At the rev-vdW-DF2 level, NbF$_{3}$ adspecies on the Si termination of NbSi$_{2}$(10$\bar{1}$2) (remark: the surface itself rearranges; some starts fell apart, so it may be short-lived) shows a d(Nb_ads–Si_surf), shortest of 2.58 angstrom, a shortest Nb(adsorbate)–Nb(surface) bond length of 2.95 angstrom, a d(F_ads–Nb_surf), shortest of 2.25 angstrom and a d$_{max}$(Nb-F) within the adsorbate of 2.07 angstrom.